Crystal & Theory & Remark & Result \\
\hline
1L-ZrSeS/1L-MoSi₂N₄ & r²SCAN+rVV10 with HSE06 band edges & this method failed a lab check: barrier for holes & valence-band offset (MoSi₂N₄ minus ZrSeS) 0.309 eV \\
Cmcm BaPd (111) deposited on Fm-3m MgS (100) & r²SCAN+rVV10 & this method failed a lab check: work of separation & work of separation 0.569 J m-2 \\
Pm-3m TbZn (100) deposited on Fm-3m YP (100) & r²SCAN+rVV10 & - & work of separation 1.79 J m-2; minimum distance across the interface d_min 2.76 angstrom; work function difference (TbZn minus YP) -0.928 eV \\
Im-3m V (100) deposited on I4/mcm Ta₂B (001) & r²SCAN+rVV10 & - & work of separation 5.70 J m-2; minimum distance across the interface d_min 2.29 angstrom; work function difference (V minus Ta₂B) -1.37 eV \\
film of YSi on InP (001) & DFT (r2SCAN) & - & interfacial energy per unit area (γ_int) -0.340 J m-2 \\
P6/mmm HfB₂ (10-11)/F-43m AlAs (110) & r²SCAN+rVV10 with HSE06 band edges & this method failed a lab check: a barrier's change between two metals on one substrate & electron injection barrier 0.714 eV; hole injection barrier 1.27 eV \\
I4/mmm MoSi₂ (110) deposited on Cm InGa₃N₄ (010) [wurtzite (11-20)] & r²SCAN+rVV10 & - & minimum distance across the interface d_min 1.81 angstrom; interface dipole Δ 0.0206 eV \\
bilayer MoS2 & r²SCAN+rVV10 & this method failed a lab check: work of separation & work of separation 0.346 J m-2 \\